Simulation summary

- tetragonal Nb4CrRu3 (P4/mmm): DFT (r2SCAN) permittivity at 633 nm (ε1) 2.6, permittivity at 633 nm (ε2) 34
- cubic HfTaV4 (F-43m): DFT (r2SCAN) permittivity at 633 nm (ε1) 7.5, permittivity at 633 nm (ε2) 38
- tetragonal Y2AgAu3 (P4mm): DFT (r2SCAN) permittivity at 633 nm (ε1) -3.3, permittivity at 633 nm (ε2) 22
- tetragonal Mg9InGa2 (P4/mmm): DFT (r2SCAN) permittivity at 633 nm (ε1) -29, permittivity at 633 nm (ε2) 18
- monoclinic TiRuPt (Cm): DFT (r2SCAN) permittivity at 633 nm (ε1) 10, permittivity at 633 nm (ε2) 37
- FeCoGaSi (F-43m): DFT (r2SCAN) permittivity at 633 nm (ε1) 1.9, permittivity at 633 nm (ε2) 20
- Ba4Au9Al13 (P-6m2): DFT (r2SCAN) permittivity at 633 nm (ε1) -8.1, permittivity at 633 nm (ε2) 14
- tetragonal MnFePd6 (P4/mmm): DFT (r2SCAN) permittivity at 633 nm (ε1) -7.1, permittivity at 633 nm (ε2) 20
- monoclinic Pd5Pt2Ga3 (C2/m): DFT (r2SCAN) permittivity at 633 nm (ε1) -6.2, permittivity at 633 nm (ε2) 23
- orthorhombic AgAu10Ga2 (Fmmm): DFT (r2SCAN) permittivity at 633 nm (ε1) -15, permittivity at 633 nm (ε2) 13
- monoclinic Y2Ru2Zn3 (C2/m): DFT (r2SCAN) permittivity at 633 nm (ε1) 0.18, permittivity at 633 nm (ε2) 20
- orthorhombic Y5Ni2Al3 (Cmcm): DFT (r2SCAN) permittivity at 633 nm (ε1) -1.6, permittivity at 633 nm (ε2) 17
- trigonal Ba3CaZn8 (P3m1): DFT (r2SCAN) permittivity at 633 nm (ε1) -2.8, permittivity at 633 nm (ε2) 21
- orthorhombic NdRu2B2 (Fddd): DFT (r2SCAN) permittivity at 633 nm (ε1) 6.6, permittivity at 633 nm (ε2) 24
- Ti6MnAs2 (P-62m): DFT (r2SCAN) permittivity at 633 nm (ε1) -2.4, permittivity at 633 nm (ε2) 22
- ZrCu4Ge2 (P42/mnm): DFT (r2SCAN) permittivity at 633 nm (ε1) 1.7, permittivity at 633 nm (ε2) 18